Simulation summary

Cu on Al's site in Al3Sc (Pm-3m) was studied in optB86b-vdW on r2SCAN geometries (remark: not checked against measurements), where its Cu impurity formation energy, referenced to bulk Cu and bulk Al equals 0.05 eV. the reaction Mo(N(CH3)2)* + O* → Mo(CH3NCH2)* + OH* on Mo(111) was studied in rev-vdW-DF2 (remark: this method puts whole depositions too far uphill), where its reaction energy E_rxn, non-interacting separate adsorbates equals 0.60 eV. Within r2SCAN, an O atom (bonded to 2 In and 1 Zn; 3.47 Å from the defect) at an O vacancy holding one H (charge -1; as H on metal; the missing O was bonded to 2 In and 1 Zn; nearest metals In at 1.9 Å, Zn at 2.1 Å, In at 2.2 Å, In at 3.2 Å and Zn at 3.6 Å) in a-InZnO (In:Zn = 1:1) (remark: not checked against measurements; a learned potential made the glass; the structure isn't a minimum in HSE06; it may ionize in a larger cell; metals trap two of the electrons, and in HSE06 such forms are almost never as stable as charge +1; without the cell's charged background, about 0.2 eV higher per unit of positive charge; with the core hole its sign may differ) is found to have an O 1s binding energy shift in the initial-state approximation, relative to the O mean in the pristine film of -0.57 eV and a ΔE_B(O 1s, initial state) with respect to the same site in the defect-free cell of -0.26 eV. Within PBEsol ΔSCF on r2SCAN+rVV10 geometries, a C atom (bonded to H, 2 C and Ru; C-C 1.45 to 1.46 Å, C-Ru 2.09 Å) of intact adsorbed Ru(EtCp)2 on adsorbate-free Rh(111) (surface coverage 1.01 nm⁻²) (remark: not checked against measurements; partly dissociated, with a bond stretched by over 18%) is found to have a shift in carbon 1s binding energy from that of carbon bonded to H, 2 C and Ru in gaseous bis(ethylcyclopentadienyl)ruthenium, 1.43, 1.43 and 2.18 Å from its non-hydrogen neighbors, once the adsorbate-free surface's work function is added of -0.42 eV. a substrate-free film of 8 cation layers cut parallel to (100) from crystalline TiO2 of the α-PbO2 structure type (Pbcn) (clean slab, indexed to a 4.5 × 5.5 × 4.9 Å bulk cell) was studied in r2SCAN+rVV10 (remark: not checked against measurements), where its surface excess stress parallel to the cell edge of length 4.88 Å (positive values indicate tension) equals -5.74 N/m, its in-plane surface stress normal to the 4.88 Å lattice vector (positive = tensile) equals -1.19 N/m and its surface shear stress magnitude along the 4.88 Å cell vector equals 0.00 N/m. The reaction O-H* + MoOF4 → O-MoF4(OH)* on amorphous Ta2O5 with 4.7 OH/nm² (supercell area 1.27 nm², p_gas = 10 Pa) was studied in transition-state theory on ωB97M-V//r2SCAN+rVV10 (remark: r2SCAN+rVV10 missed its lab check on sticking probabilities; a lower path may exist; a proton moves first, over the path's highest saddle; includes a surface proton's move; one patch of a glass that a learned potential made; other bonds change too; the slab has a lower form), where its log10 k_fwd (k_fwd in s⁻¹, adsorbed reactant) at 250 °C equals 7.6. H interstitial in amorphous Ga-Zn-O (Ga:Zn = 5:1) (charge: -1, H–Ga bond: 1.61 Å, H–Zn bond: 1.68 Å, nearest O to H: 2.42 Å) was studied in r2SCAN (remark: a learned potential made the glass; this method's wavenumbers just missed their lab check), where its ω_max of H (harmonic) equals 1792 cm⁻¹ and its Bader charge of H equals -0.41 e. the gas-phase reaction ZnMe(OiPr) → ZnMe + OiPr was studied in a collision-limit estimate on PBE0-D3(BJ) (remark: not checked against measurements), where its log10 of an upper bound on the high-pressure rate constant in s⁻¹ at 200 °C equals -20.5, its log10 of an upper bound on the high-pressure rate constant in s⁻¹ at 300 °C equals -13.7 and its log10 of an upper bound on the high-pressure rate constant in s⁻¹ at 400 °C equals -8.9. The Zn vacancy neighboring Al on the Ga site (V(Zn)–Al(Ga)) in monoclinic IGZO (InGaZnO4) (#10) (Ga and Zn ordered in rows, charge -1, spin 1/2, about C1 symmetry, nucleus: O with 2 Ga at 1.87 to 2.15 Å and 2 Zn at 2.00 to 2.03 Å, 2.54 Å from the atom with the most spin) was studied in DD-PBE0 on HSE06 geometries (remark: this charge is never the stable one), where its ¹⁷O isotropic hyperfine coupling constant equals -10.2 MHz, its anisotropic ¹⁷O hyperfine coupling constant b (A∥ = a + 2b) equals -12.6 MHz, its nuclear quadrupole coupling constant of ¹⁷O equals -2.74 MHz and its ∫(ρ↑ − ρ↓) dV over the atom's Voronoi cell equals 0.069 electrons. The reaction HfCp(NMe2)3 → C11H22HfN3* + H* (by C-H scission; HfCp(NMe2)3 = (cyclopentadienyl)tris(dimethylamido)hafnium) at a full inhibitor layer of methanethiol (bound by MeSH → CH3S* + ½ H2; 6.3 per nm²) on clean ruthenium (0001) surface (A = 1.57 nm² per cell) was studied in rev-vdW-DF2//r2SCAN+rVV10 (remark: not checked against measurements; an unconfirmed saddle; the inhibitors move aside, over an unknown barrier), where its E_TS relative to the separated reactants equals 1.34 eV, its activation energy from the adsorbed state equals 1.89 eV and its TS energy on the inhibited surface relative to that on the uninhibited surface, each at its best site equals 3.67 eV. Within DD-r2SCAN + one-dimensional multiphonon theory with HSE06 coupling, Se on the N site (Se(N)) in β-silicon nitride (on N bonded to 3 Si at 1.73 Å on average, magnetization 0 μB per cell at charge +1 and 1 μB per cell at charge 0, not the lowest-energy form at charge +1) (remark: one charge is never the lowest (negative U); one vibration describes it poorly; such values missed their lab check badly, and real capture can be far faster) is found to have a hole capture cross section by direct multiphonon emission at 300 K for the defect in charge state 0 of 3.7e-22 cm². Within r2SCAN, Y-doped wurtzite GaN with Y on 8.33% of cation sites ((0001) film, 0% biaxial strain, Ga44Y4N48 SQS cell, homogeneous polarization switching via the h-BN-like structure) (remark: not checked against measurements) is found to have a ferroelectric switching barrier of 499.2 meV per formula unit and an energy of the switched state referenced to the as-built state, dopants staying on the same sites of 0.4 meV per formula unit. Within r2SCAN molecular dynamics, one impact of a neutral 25 eV H atom on bare Cu(111) (incident along the normal, on a line that passes 0.71 Å from Cu at the top and 1.90 Å from Cu at the top, slab at 0 K) (remark: the total energy wasn't well conserved; one trajectory, not a mean; leaves out the loss to the electrons, which may be larger) is found to have a highest single-atom copper recoil energy in the target of 0.41 eV. The initial uptake of MoCl5 after the inhibitor ethanol (100 Pa; a layer with a one-molecule gap in each cell wherever it stays) on bare molybdenum(110) versus amorphous Ta2O5, OH coverage 4.7 nm⁻² (10 Pa precursor partial pressure) was studied in transition-state theory on optB88-vdW//r2SCAN+rVV10 (no better than guessing on published processes) (remark: r2SCAN+rVV10 missed its lab check on sticking probabilities; first steps on ideal surfaces, not a film's selectivity; one patch of a glass that a learned potential made; the slab has a lower form; this approach missed its lab check on selectivity; uptake on Mo(110) is rough; uptake on Ta2O5 is rough), where its log10 of the uptake rate ratio of Mo(110) to Ta2O5 at 400 °C equals 2.9. An O atom (bonded to 1 In and 3 Zn; 2.73 Å from the defect) at an O vacancy holding two H (charge 0; as two H on metals; the missing O was bonded to 3 In; nearest metals In at 2.0 Å, In at 2.3 Å, In at 2.8 Å, Zn at 3.5 Å and Zn at 3.6 Å) in amorphous In-Zn oxide (In:Zn = 1:5) was studied in r2SCAN (remark: not checked against measurements; a learned potential made the glass; with the core hole its sign may differ), where its O 1s binding energy shift in the initial-state approximation, relative to the O mean in the pristine film equals 0.29 eV and its ΔE_B(O 1s, initial state) with respect to the same site in the defect-free cell equals -0.02 eV. Within PBEsol + a wind-force scattering model, the jump of one host Al atom into a neighboring Al vacancy in Al2La (Fd-3m) (2.88 Å jump with fractional vector 0, 0.25, 0.25) (remark: the same calculation in r2SCAN missed its lab check; may not be converged; its sign is often wrong in transition metals) is found to have an electron-wind coefficient K = Z*_wind ρ for current along the jump (negative for a push along the electron flow) of -80 uOhm cm. Within transition-state theory on ωB97M-V//r2SCAN+rVV10, the reaction O-H* + HfCp(NMe2)3 → O-Hf(C5H5)(NMe2)2* + HNMe2 (HfCp(NMe2)3 = (cyclopentadienyl)tris(dimethylamido)hafnium) at a full inhibitor layer of butyltrihydroxysilane (bound by Si(nBu)(OH)3 + OH* → SiC4H11O3* + H2O; 4.2 per nm²), less one molecule per cell, on amorphous HfO2 with 6.7 OH/nm² (supercell area 1.19 nm², p_gas = 10 Pa) (remark: not checked against measurements; a lower path may exist; from a constrained structure, not a true saddle; one patch of a glass that a learned potential made; the reference layer relaxed to a lower form; with estimated vibrations) is found to have a log10 k_fwd (k_fwd in s⁻¹, adsorbed reactant) at 250 °C of -32.9. a free-standing (110) film of 7 cation layers cut from zinc blende (F-43m) AlN (indexed on a 4.4 × 4.4 × 4.4 Å cell, bare) was studied in r2SCAN+rVV10 (remark: not checked against measurements), where its magnitude of the lateral cation–anion polar displacement at the film's mid-thickness equals 0.023 angstrom and its magnitude of the out-of-plane cation off-centering relative to the anions at the slab center equals 0.000 angstrom. Within r2SCAN, Al on Zn's site next to Mg on Zn's site in wurtzite ZnO (P63mc) (charge +1, atom: Al with 4 O at 1.79 Å, part of the defect) is found to have a ground-state partial charge on aluminum from Bader analysis of 2.48 e. the gas-phase ligand exchange RuCp2 + AlH3 → RuHCp + AlH2Cp was studied in PBE0-D3(BJ)//ωB97X-D3(BJ) (remark: not checked against measurements; one step's saddle wasn't found in DFT), where its singlet TS enthalpy at 298 K with respect to the isolated reactants (step 1 of 2) equals 62.5 kJ mol⁻¹. Within r2SCAN, an O vacancy filled by one H in amorphous In-Ga-Zn oxide, In:Ga:Zn atomic ratio 4:2:3 (charge: -1, H–In bonds: 1.83 Å and 2.09 Å, nearest O to H: 2.43 Å) (remark: a learned potential made the glass; this method's wavenumbers just missed their lab check) is found to have an ω_max of H (harmonic) of 1435 cm⁻¹ and a Bader charge of H of -0.46 e. The reaction GeH3* → GeH2* + H* (decomposition of an adsorbed fragment; the group's H moves to a surface Si atom that is two bonds from its site, and its Ge atom bonds to a surface Si atom that is three or more bonds from its site) at the two atoms of one dimer (Si-GeH3 and Si-H) on Si(001)-(2×1), otherwise clean, 1 subsurface Ge atom under the site (A = 2.36 nm² per surface cell) was studied in rev-vdW-DF2//r2SCAN+rVV10 (remark: not checked against measurements), where its E_rxn to the product, at the best site located equals -0.99 eV. The reaction Si-H* + MoO2Cl2 → Si-(MoO2Cl2·H)* on Si(100)-(2×1) with one Si–OH and one Si–H per dimer and all Si–OH sites along the same edge of the row (A = 1.18 nm² per cell) was studied in r2SCAN+rVV10, where its d_TS(H–Mo) of the bond formed in the reaction equals 1.85 angstrom, its d_TS(O–Si) of the bond formed in the reaction equals 1.99 angstrom, its d_TS(Si–H) of the bond cleaved in the reaction equals 1.68 angstrom and its lower limit of the transition-state imaginary frequency equals 77 cm⁻¹. heavily doped SiGe (F-43m) with 3.12% substitution of Ge by P ([P] = 7.3×10²⁰ cm⁻³) (ordered-alloy model without spin-orbit coupling, periodic arrangement of neutral dopant atoms, undoped bulk r2SCAN cell dimensions) was studied in LAK on r2SCAN geometries (remark: not checked against measurements), where its host-core-aligned shift of the valence band maximum (VBM) with doping equals -0.062 eV, its spectral weight retained by the valence band edge equals 98 %, its phosphorus character of the valence band edge equals 1.1 %, its CBM energy of the doped crystal relative to the pristine CBM, after alignment at the host cores equals -0.075 eV, its conduction-band-edge spectral weight after doping equals 96 % and its P contribution to the conduction band minimum equals 4.5 %. The reaction [C6H5O]* + MoCl5 → Cl* + [C6H5O]MoCl4 at a full inhibitor layer of phenol (bound by phenol + OH* → C6H5O* + H2O; 3.6 per nm²) on amorphous Al2O3 with 7.2 OH/nm² (A = 1.11 nm² per cell) was studied in optB88-vdW//r2SCAN+rVV10 (remark: not checked against measurements; from a constrained structure, not a true saddle; one patch of a glass that a learned potential made; the constraint may raise the top; the products lie above the transition state; the slab has a lower form), where its E_TS relative to the separated reactants equals 0.02 eV. Within HSE06, Lu-doped wurtzite Al0.67Sc0.33N with Lu on 12.5% of cation sites (no applied stress, one SQS realization with cell contents Al26Sc16Lu6N48, uniformly poled (one domain)) (remark: the same calculation in r2SCAN+rVV10 missed its lab check) is found to have a piezoelectric modulus d33 of 38.7 pm/V, a piezoelectric modulus d31 of -13.9 pm/V, a piezoelectric modulus d15 of -1.8 pm/V and an effective thin-film piezoelectric constant d33,f, clamped in plane, along c of 17.13 pm/V. H3PO4-mediated Si–N bond cleavage in the Si(NH2)2F-N(SiH3)2 cluster model of SiN_x in water (explicit solvation by 3 further H2O, 1 mol dm⁻³ etchant, by an associative mechanism) was studied in ωB97M-V/SMD//B3LYP-D4 (remark: this method missed its lab check), where its Gibbs free energy of the reactant complex relative to the separated reactants at 25 °C equals 11.7 kJ mol⁻¹, its Gibbs free energy of the first transition state (Si-O bond formation) relative to the separated reactants at 25 °C equals 22.8 kJ mol⁻¹, its G_rel of the 1st intermediate (adduct, T = 25 °C, referenced to separated reactants) equals -12.9 kJ mol⁻¹, its ΔG(TS2, 2 H transfers) vs. separated reactants at 25 °C equals 2.5 kJ mol⁻¹, its Gibbs free energy of the second intermediate (adduct) relative to the separated reactants at 25 °C equals -39.3 kJ mol⁻¹ and its ΔG(isolated reactants → TS3) at 25 °C with the Si-O bond forming in TS3 equals -34.7 kJ mol⁻¹. the gas-phase reaction Hf(NMe2)3(O2CH) → HfH(NMe2)3 + CO2 was studied in r2SCAN-D4//PBE0-D3(BJ) (remark: not checked against measurements; the saddle lies below the separated products), where its single-step enthalpy barrier at 298 K equals 172.2 kJ mol⁻¹. The reaction [C2H5O]* + Ru(PhEt)(Et-chd) → [C2H5O]Ru(PhEt)* + Et-chd (Ru(PhEt)(Et-chd) = (1-ethyl-1,4-cyclohexadiene)(ethylbenzene)ruthenium) at a full inhibitor layer of ethanol (bound by EtOH → C2H5O* + ½ H2; 6.7 per nm²), less one molecule per cell, on clean (100) surface of TiN (supercell area 1.78 nm², p_gas = 10 Pa) was studied in transition-state theory on r2SCAN+rVV10 (remark: not checked against measurements; from a constrained structure, not a true saddle; its electronic state is in doubt; with estimated vibrations), where its Arrhenius activation energy of the reaction from the adsorbed state at 250 °C equals 4.09 eV, its lg(A/s⁻¹) for the forward reaction of the adsorbed reactant, T = 250 °C equals 13.9 and its log10 k_fwd (k_fwd in s⁻¹, adsorbed reactant) at 250 °C equals -25.5. The initial uptake of MoO2Cl2 after the inhibitor (dimethylamino)trimethylsilane (100 Pa; a full layer wherever it stays) on bare ruthenium(0001) versus amorphous HfO2, OH coverage 6.7 nm⁻² (10 Pa precursor partial pressure) was studied in transition-state theory on r2SCAN+rVV10 (no better than guessing on published processes) (remark: this method missed its lab check on sticking probabilities; first steps on ideal surfaces, not a film's selectivity; one patch of a glass that a learned potential made; this approach missed its lab check on selectivity; uptake on Ru(0001) is rough), where its log10 of the uptake rate ratio of Ru(0001) to HfO2 at 250 °C equals 2.0. Within CCSD(T)//ωB97X-D3(BJ), the gas-phase protolysis Rh(CH2CHCHCH2)Cp + HCOOH → Rh(CH2CHCHCH2)(HCOO) + CpH (remark: the same calculation in ωB97M-V missed its lab check on transition metals' reaction enthalpies) is found to have an enthalpy of reaction at 298 K of 105.1 kJ mol⁻¹. Within r2SCAN, an O atom (bonded to 2 Ga and 2 Zn; 2.81 Å from the defect) at interstitial H (charge -1; as H on metal; nearest metals Ga at 1.5 Å, Ga at 2.3 Å, Zn at 2.5 Å, Zn at 3.0 Å and Ga at 3.1 Å) in amorphous InGaZnO_x (In/Ga/Zn molar ratio 1/1/4) (remark: such values missed their lab check; a learned potential made the glass; usually not the lowest form at this charge) is found to have a C_Q(¹⁷O) of 2.90 MHz and an electric-field-gradient (EFG) asymmetry η of 0.79.